Computed values

* Mg5HgS4Se2 (space group P3m1), -4.5% biaxial strain in the (11-20) plane, other dimensions held: LDA hole mass (harmonic mean over directions) 0.476 m_e